First-principles data

* Ca4SnGeP4 (Cm): r²SCAN hole conductivity effective mass (directional harmonic mean) 0.319 m0, highest Γ-point phonon frequency of the simulation cell 324.2 cm^-1
* Ge5C (P-3m1): r²SCAN frequency of the lowest Γ-point optical mode (negative values denote imaginary frequencies) 45.57 cm^-1
* WS2 (P63mc): rVV10 density 7.415 g/cm3, nearest-neighbor distance averaged over all atoms 2.453 Å, a 3.254 Å, length of lattice vector c 12.11 Å, avg. NN distance at the W site (6 neighbors) 2.453 Å; vs experimental value: WS2 (P63/mmc): density = 7.51 g/cm³
* Y2OSeF2 (R-3m): r²SCAN frequency of the lowest Γ-point optical mode (negative values denote imaginary frequencies) 70.19 cm^-1, mean high-frequency relative permittivity 4.513, orientationally averaged refractive index in the long-wavelength limit 2.124, optical birefringence (extraordinary minus ordinary) -0.060
* Mg2YBiO6 (magnesium yttrium bismuth oxide) (R3): DFT-LDA (remark: doubtful: it includes the strain energy of another functional's geometry) E_form -2.62 eV atom⁻¹
* CdBe4S4Se (R3m): PET-MAD-S 1.6 (machine-learned potential) frequency of the lowest Γ-point optical mode (negative values denote imaginary frequencies) 42.94 cm^-1
* Ca3Ga3Si2TaO14 (P321): HSE computed minimum direct band gap 5.985 eV
* SrCaO2 (strontium calcium oxide) (I4_1/amd), uniaxial [110] strain of +3%: HSE computed energy gap 4.93 eV
* HfZrNbTe6 (hafnium zirconium niobium telluride) (P3m1), +1.6% biaxial strain parallel to (0001), zero out-of-plane strain: HSE average DOS within approximately ±0.2 eV of the Fermi level 0.343 states/eV per atom
* Ta4GaSiN2 (P-6m2), at the lattice parameters of V4GaSiN2: HSE12 computed energy gap 0.00 eV
* SrCaMo2O8 (strontium calcium molybdenum oxide) (I-4): RS-DDH computed energy gap 6.07 eV
* CsK3Cu3Ag intermetallic (Pmm2): PET-OMAD-S (machine-learned potential) transverse sound velocity vt of the polycrystalline aggregate 1.274 km/s, Debye temperature ΘD from the average sound velocity 131.7 K
* LiPdP (lithium palladium phosphide) (F-43m), at the lattice parameters of CuPdP: vdW-DF-cx average DOS within approximately ±0.2 eV of the Fermi level 0.510 states/eV per atom, mean carrier speed at the Fermi energy 7.354 10⁵ m/s
* Pt5Cd intermetallic (C2/m): MACE-MPA-0 (machine-learned potential) mean atomic volume 16.1 Å3/atom
* MoPt2-type WPt2, P = 12 GPa: EAM (force field) frequency of the lowest Γ-point optical mode (negative values denote imaginary frequencies) 80.23 cm^-1
* Sc2HfTe4 (scandium hafnium telluride) (Cmmm), +2% isotropic strain within the (001) plane: r²SCAN longest Te bond length in the first coordination shell 2.971 Å, lattice strain Δd/d0 of the (001) planes -0.984 %
* Cd2MgSSe2 (P3m1): GGA-PBEsol highest Γ-point phonon frequency of the simulation cell 343.6 cm^-1
* tantalum phosphide (TaP) (I4_1md): GGA-PBEsol frequency of the lowest Γ-point optical mode (negative values denote imaginary frequencies) 144.0 cm^-1
* Zn3Hg3SeTe5 (Pmm2): DFT-LDA computed energy gap 0.00 eV
* K2GeH6 (P-3m1): rMS-RPBEl E_form 0.04 eV atom⁻¹
* antiperovskite Mn3HgN: DFT-LDA (remark: not the ground state) magnetic moment 0.76 μ_B/atom
* delafossite copper aluminum oxide (R-3m), uniaxial [11-20] strain of +1.6%: r²SCAN a 2.849 Å, length of lattice vector c 16.91 Å, density 5.086 g/cm3, nearest-neighbor distance averaged over all atoms 1.869 Å, minimum distance from O to its nearest neighbors 1.860 Å, longest O bond length in the first coordination shell 1.918 Å; vs experimental value: unstrained CuAlO2 (delafossite, R-3m): a = 2.86, c = 16.95 Å; unstrained CuAlO2 (rhombohedral, R-3m): density = 5.104 g/cm³ (X-ray)
* HfSeH2 (R-3m): DD-r2SCANH computed energy gap 1.47 eV
* B2 cobalt monosilicide: OFR2 mean atomic volume 10.4 Å3/atom